First-principles data

HSE06 with r2SCAN's spin-orbit shift gives a MoSSe/PtTeS heterobilayer a calculated bandgap of PtTeS of 1.23 eV and a calculated bandgap of MoSSe of 1.94 eV.
r2SCAN+rVV10 predicts that Cmm2 V2MoO8(010) on F-43m AlP(110) has an interfacial work of separation of 1.79 J/m^2, a shortest interatomic distance across the interface of 1.65 angstrom and a dipole-induced potential shift at the interface of 1.00 eV.
r2SCAN+rVV10 predicts that cubic NaBr(100) grown on tetragonal KN₃(001) has an interfacial work of separation of 0.383 J/m^2, a shortest interatomic distance across the interface of 2.49 angstrom and a dipole-induced potential shift at the interface of -0.0848 eV.
r2SCAN+rVV10 with HSE06 band edges gives cubic PbS(110) on monoclinic SrBiO₃(010) a valence band offset (PbS relative to SrBiO₃) of 1.27 eV and a conduction band offset (PbS relative to SrBiO₃) of 0.628 eV.
r2SCAN with HSE06 band edges predicts that a TaSi₂/ZnS(001) Schottky contact (remark: this method failed a lab check: a barrier's change between two contacts on one III–V crystal; this method failed a lab check: a barrier's change between two nitrides or other such compounds on Si or Ge) has an n-type Schottky barrier of 1.22 eV and a p-type Schottky barrier of 2.14 eV.
r2SCAN+rVV10 with HSE06 band edges gives orthorhombic Ru₅Si₃(110)/cubic InSb(110) (remark: this method failed a lab check: a barrier's change between two metals on one substrate) an n-type Schottky barrier of -0.270 eV and a p-type Schottky barrier of 0.358 eV.
r²SCAN predicts that PtY on amorphous ZrO2 (remark: a learned potential made the glass; this method failed a lab check: effective work function on HfO₂) has a WF_eff of 3.67 eV.
a learned potential, on a structure that it relaxed and DFT didn't gives Ni₂SiO₄ (space group Fd3̄m) (partner: Pd(001)) a work of adhesion to Pd(001) from a machine-learning potential (structure relaxed with the potential, not with DFT) of 1.21 J/m^2.
r²SCAN gives Cd₂In₃Sn₃O₁₂ (space group I2₁3) a volume per atom of 13.3 Å³ per atom.
HSE06 with spin–orbit coupling gives In0.1875Ga0.8125As0.6875Sb0.3125/Al0.5Ga0.5As0.5Sb0.5 on InP(001) a conduction band offset (Al₀.₅Ga₀.₅As₀.₅Sb₀.₅ relative to In₀.₁₈₇₅Ga₀.₈₁₂₅As₀.₆₈₇₅Sb₀.₃₁₂₅) of 0.753 eV, a valence band offset (In₀.₁₈₇₅Ga₀.₈₁₂₅As₀.₆₈₇₅Sb₀.₃₁₂₅ relative to Al₀.₅Ga₀.₅As₀.₅Sb₀.₅) of 0.140 eV, a calculated bandgap of In₀.₁₈₇₅Ga₀.₈₁₂₅As₀.₆₈₇₅Sb₀.₃₁₂₅ of 0.569 eV and a calculated bandgap of Al₀.₅Ga₀.₅As₀.₅Sb₀.₅ of 1.46 eV.
r²SCAN predicts that the (312̄) surface plane of AgTi₂NbTe₆ (space group C2/m) has a vacuum work function of 4.79 eV.
HSE06 with spin–orbit coupling gives the InGaAs (37.5% In)/Al₀.₃₇₅Ga₀.₆₂₅As₀.₅Sb₀.₅ heterojunction, strained to In₀.₁₂₅Al₀.₈₇₅As (001) a conduction band offset (Al₀.₃₇₅Ga₀.₆₂₅As₀.₅Sb₀.₅ relative to In₀.₃₇₅Ga₀.₆₂₅As) of 0.747 eV, a valence band offset (In₀.₃₇₅Ga₀.₆₂₅As relative to Al₀.₃₇₅Ga₀.₆₂₅As₀.₅Sb₀.₅) of -0.306 eV, a calculated bandgap of In₀.₃₇₅Ga₀.₆₂₅As of 0.788 eV and a calculated bandgap of Al₀.₃₇₅Ga₀.₆₂₅As₀.₅Sb₀.₅ of 1.23 eV.
r2SCAN+rVV10 gives cubic LaCd(100) grown on tetragonal Cr₅B₃(001) an interfacial work of separation of 3.78 J/m^2, a shortest interatomic distance across the interface of 2.87 angstrom and a ΔΦ (LaCd relative to Cr₅B₃) of -2.45 eV.
r²SCAN gives Ti₆Ga₃N₂ (space group P6₃/mcm) a shear modulus G of 51 GPa and an E-modulus of 136 GPa.
r2SCAN+rVV10 with HSE06 band edges predicts that orthorhombic Pd₂B(010)/cubic BaSnO₃(100) (remark: this method failed a lab check: a barrier's change between two metals on one substrate) has an n-type Schottky barrier of 0.129 eV and a p-type Schottky barrier of 2.46 eV.
r2SCAN+rVV10 gives trigonal MgO₂H₂(0001) grown on trigonal SrMg₂Bi₂(0001) an interfacial work of separation of 0.539 J/m^2, a shortest interatomic distance across the interface of 2.14 angstrom and a dipole-induced potential shift at the interface of -2.98 eV.
r2SCAN+rVV10 gives tetragonal In(101) grown on cubic GaSb(110), lattice match 3 (remark: this method failed a lab check: work of separation) an interfacial work of separation of 0.770 J/m^2.
r2SCAN+rVV10 with HSE06 band edges predicts that Fm-3m MgO(100) on Fm-3m LaN(100) has a valence band offset (MgO relative to LaN) of -2.87 eV and a conduction band offset (MgO relative to LaN) of 3.18 eV.
r2SCAN+rVV10 predicts that cubic MgO(100) grown on orthorhombic Rb₂PtS₂(011) has an interfacial work of separation of 0.385 J/m^2, a shortest interatomic distance across the interface of 2.94 angstrom and a dipole-induced potential shift at the interface of 0.841 eV.
r²SCAN gives HfRu₂PdIn₂ (space group P4/mmm) a bulk modulus K of 174 GPa.
r2SCAN+rVV10 predicts that cubic MgAl₂O₄(110) grown on cubic ZnCr₂O₄(110), lattice match 2 has an interfacial work of separation of 4.72 J/m^2, a shortest interatomic distance across the interface of 1.92 angstrom and a dipole-induced potential shift at the interface of -0.0670 eV.
r2SCAN+rVV10 predicts that orthorhombic BiGaO₃(001) grown on rhombohedral Bi₂GeTe₄(0001) has an interfacial work of separation of 0.327 J/m^2, a shortest interatomic distance across the interface of 3.02 angstrom and a dipole-induced potential shift at the interface of 0.136 eV.
r2SCAN+rVV10 predicts that cubic BaTe(100) grown on orthorhombic Sr₂Ge(100) has an interfacial work of separation of 0.727 J/m^2, a shortest interatomic distance across the interface of 3.17 angstrom and a dipole-induced potential shift at the interface of 0.393 eV.
r2SCAN+rVV10 predicts that orthorhombic Mo₂C(101) grown on monoclinic V₂O₅(001) (remark: this method failed a lab check: work of separation) has an interfacial work of separation of 3.11 J/m^2.
r²SCAN predicts that Be₂TeSe (space group I4̄2d) has a density of 4.70 g cm⁻³, a formation energy ΔEcp relative to the most competing phases of 28 meV/atom and an E_coh of 3.77 eV/atom.
r2SCAN+rVV10 with HSE06 band edges predicts that Fm-3m NaBr(100) on 6H SiC(10-10) has a valence band offset (NaBr relative to SiC) of -1.47 eV and a conduction band offset (NaBr relative to SiC) of 0.949 eV.
r2SCAN+rVV10 with HSE06 band edges gives hexagonal CdBr₂(0001) [4H polytype] on monoclinic In₆S₇(101) a valence band offset (CdBr₂ relative to In₆S₇) of -2.94 eV and a conduction band offset (CdBr₂ relative to In₆S₇) of 0.246 eV.
r²SCAN predicts that the (210) surface plane of LaYScAlO₆ (space group P4₂) has a surface energy of 1.59 J/m^2.
r2SCAN+rVV10 gives tetragonal Mg₂NF(001) grown on tetragonal AlGaAs₂(100) [zincblende (110)] an interfacial work of separation of 0.634 J/m^2, a shortest interatomic distance across the interface of 1.88 angstrom and a dipole-induced potential shift at the interface of -1.35 eV.
r2SCAN+rVV10 predicts that orthorhombic BiTi₈O₇(010) grown on orthorhombic PbCl₂(001) (remark: this method failed a lab check: work of separation) has an interfacial work of separation of 0.701 J/m^2.
r²SCAN gives SrBeSi₂N₄ (space group P6̄2c) a volume per atom of 12.0 Å³ per atom.
r²SCAN predicts that Zr₃ReOsSi₂ (space group I4₁md) has a volume per atom of 17.1 Å³ per atom.